Computed values

Mn₄NbO₉Ta (space group P3c1)
functional: PBEsol+DMFT
calculated energy gap: 3.2 eV